| Crystal | Symmetry | Case | Functional | Remark | Result |
|---|---|---|---|---|---|
| a C dangling bond (backed by three Si) near the interface of SiO2 on the polar faces of 4H-SiC (model 4) | - | 0.9 Å into the 4H-SiC from interface 2, the C face, (000-1), of 4H-SiC against SiO2 | HSE06 | one site in one model; this method failed its lab check | U_eff (q = 0) 1.89 eV |
| amorphous 3:2:1 indium-gallium-zinc oxide | - | O atom (bonded to 3 In; 2.83 Å from the defect) at an O vacancy holding one H (charge +1; as H on metal; the missing O was bonded to 3 In and 1 Ga; nearest metals Ga at 2.1 Å, In at 2.2 Å, In at 2.3 Å, In at 2.6 Å and Zn at 3.6 Å) | r²SCAN | such values missed their lab check; a learned potential made the glass | C_Q (e²qQ/h) of ¹⁷O 4.38 MHz; η (EFG) 0.32 |
| OH-terminated amorphous Al₂O₃ (7.2 OH nm⁻²) | - | MoOCl4 adsorbed on a full inhibitor layer of butylphosphonic acid (bound by BuPO3H2 + OH* → PC4H10O3* + H2O; 5.4 per nm²), less one molecule per cell,, lateral cell area: 1.11 nm² | HSE06-D3(BJ)//r²SCAN+rVV10 | not checked against measurements; includes a rearrangement of the surface; one patch of a glass that a learned potential made; the reference layer relaxed to a lower form; the slab has a lower form | molecular E_ads, negative for exothermic adsorption -1.03 eV |
| Pt5Se4 | P21/c | r2SCAN structure, axes b < a < c | r²SCAN + spin-orbit coupling + Boltzmann transport with a constant mean free path | the same calculation in r2SCAN missed its lab check | directional mean of the ordinary Hall coefficient for ω_cτ ≪ 1 at 295 K (R_H < 0 for electrons) 0.978 ×10⁻¹⁰ m³/C |
| the reaction SiBrCl* → SiBr* + Cl* on Si-terminated NbSi2(10-12) | - | - | harmonic transition-state theory on RPBE//rev-vdW-DF2 | - | log10(k_1/s⁻¹), forward step, T = 200 °C 9.2; log10(k_1/s⁻¹), forward step, T = 300 °C 9.7; log10(k_1/s⁻¹), forward step, T = 400 °C 10.1; log10 of the reverse rate constant in s⁻¹ at 300 °C, per site at unit coverages 2.9 |
| gaseous CH2=CHCN | - | name: acrylonitrile | r²SCAN-D4//ωB97X-D3(BJ) | this method's mean absolute error is over its lab check's limit | vertical IE 10.71 eV |
| amorphous 5:1:6 indium-gallium-zinc oxide | - | O atom (bonded to 2 In and 2 Zn at 2.04 to 2.28 Å), quenched, defect-free, sample ID 3 | r²SCAN with semicore states | such values missed their lab check; a learned potential made the glass | C_Q (e²qQ/h) of ¹⁷O -2.07 MHz |
| amorphous 1:2:1 indium-gallium-zinc oxide | - | 12 O atoms (those within 4 Å of the defect) at an O vacancy (charge 0; the missing O was bonded to 1 In, 2 Ga and 1 Zn; nearest metals In at 1.4 Å, Ga at 1.8 Å, Zn at 2.5 Å, Ga at 2.5 Å and Ga at 3.5 Å) | r²SCAN | not checked against measurements; a learned potential made the glass | mean O 1s binding energy shift in the initial-state approximation, relative to the same atoms without the defect 0.14 eV |
| the reaction COH* → OH* + C* on Mo/N-terminated β-Mo2N(001) | - | - | RPBE//rev-vdW-DF2 | - | intrinsic activation energy of the surface step, from the adsorbed reactant 0.08 eV |
| OH-terminated amorphous SiO₂ (4.1 OH nm⁻²) | - | reaction O-H* + CoCp2 → O-Co(C5H5)* + CpH (CoCp2 = bis(cyclopentadienyl)cobalt) at a full inhibitor layer of acetic acid (bound by AcOH + OH* → C2H3O2* + H2O; 3.4 per nm²), 1.45 nm² slab cell, gas phase at 10 Pa | transition-state theory on r²SCAN+rVV10 | not checked against measurements; an unconfirmed saddle; one patch of a glass that a learned potential made; the slab has a lower form; with estimated vibrations | lg(r_net / s⁻¹) per site, competing pathways excluded, T = 150 °C -13.0; lg(r_net / s⁻¹) per site, competing pathways excluded, T = 250 °C -10.8; lg(r_net / s⁻¹) per site, competing pathways excluded, T = 350 °C -9.2 |
| cubic carborundum (SiC) | F4̄3m | (111) lamella of four hexagonal-stacked layers, two interfaces together, periodic repeat of 55 Å | r²SCAN | not checked against measurements; not converged with the faults' spacing | calculated decrease in band gap 0.143 eV; valence band edge shift with respect to the perfect crystal 0.140 eV; conduction band offset relative to the perfect crystal (positive upward) -0.003 eV |
| 6-cation-layer rutile (P42/mnm) SnO₂(101) slab in vacuum | - | 27 Å² surface cell, 1 × (one O swapped for 2 Cl) on each of the top and bottom faces | one-shot HSE06 on r²SCAN+rVV10 orbitals and geometries | not checked against measurements; a one-shot gap may be too wide; the k-mesh can miss a band edge | electron affinity from the bulk CBM, averaged over both surfaces 6.46 eV |
| adsorbed O atom on PF₃-precovered Ir(111), PF₃ precoverage 2.9 × 10¹⁴ cm⁻² | - | simulation cell of 1.03 nm² in the surface plane | r²SCAN+rVV10//rev-vdW-DF2 | the same calculation in rev-vdW-DF2 missed its lab check on clean surfaces | E_f (vs. H₂O(g), H₂(g)) 0.51 eV; weakening of adsorption relative to the clean surface (positive if weaker) 0.08 eV |
| O_i defect in amorphous In-Zn oxide, cation ratio In:Zn = 2:1 | - | charge -1, with O bonded to Zn at 1.95 Å, Zn at 2.01 Å, In at 2.21 Å, In at 2.35 Å | r²SCAN | a learned potential made the glass | Bader charge of that O -1.15 e |
| SiH2F2 adsorbed on Mo(111) | - | - | detailed balance with unit sticking on optB88-vdW//rev-vdW-DF2 | the same calculation in rev-vdW-DF2 missed its lab check on binding energies; some starts fell apart, so it may be short-lived | log10(k_d/s⁻¹) for desorption at 200 °C 1.5; log10(k_d/s⁻¹) for desorption at 300 °C 4.0; log10(k_d/s⁻¹) for desorption at 400 °C 5.8 |
| atomic Cl adsorbed on Cu(100), with half a layer of Cl in fourfold hollows (c(2×2)) | - | coverage 0.99 per nm² | r²SCAN+rVV10 | - | closest bonding distance of adsorbate Cl to surface Cu 2.35 Å |